First-principles data

crystal & symmetry & system & functional & remark & electron affinity (EA) [eV] \\
\hline
In2AlAs2Sb & Cm & (010) surface, 4.3 Å film & DFT-LDA & - & 3.80 \\
AuBiO$_2$ & - & thin (001)-oriented layer, about 12 Å thick (on the ordered crystal's own axes), with Sb for the outermost Bi & HISS & - & 3.44 \\
Sn3S4Se2 & - & sheet & HSE12 & doubtful & 4.79 \\
Cs2SrPb2Se4 & C2/m & (010) surface, 8.6 Å film & HSE03 & - & 2.26 \\